* ScBiO$_2$I$_2$ in P4mm, lattice parameters set to YBiO$_2$I$_2$ values: HSE06+D3(BJ) calculated E$_g$ (direct) 2.975 eV